Simulation summary

transition-state theory on r2SCAN+rVV10 (no better than guessing on published processes) gives the initial uptake of (2,4-dimethylpentadienyl)(ethylcyclopentadienyl)ruthenium after the inhibitor aniline (100 Pa; a layer with a one-molecule gap in each cell wherever it stays) on bare Ru(0001) as against amorphous SiO2 with 4.1 × 10¹⁴ OH/cm² (precursor pressure of 10 Pa) (remark: this method missed its lab check on sticking probabilities; first steps on ideal surfaces, not a film's selectivity; one patch of a glass that a learned potential made; the limits are for a further step that takes 1 s or no time; the slab has a lower form; this approach missed its lab check on selectivity; uptake on Ru(0001) may be too high; uptake on SiO2 is rough) a lower bound on log10(r_uptake on Ru(0001) / r_uptake on SiO2) at 150 °C of 0.0 and an upper end of the range of log10(rate on Ru(0001) / rate on SiO2) for uptake at 150 °C of 7.8.